Computed values

crystal	space group	theory	calculated density [g/cm³]	average nearest-neighbour interatomic distance [angstrom]	a [angstrom]	cell length b [angstrom]	c lattice constant [angstrom]	conventional unit cell angle β [deg]
Co2Cu3Fe3	Pm	DFT-PBEsol	8.956	2.455	5.014	3.554	5.540	116.6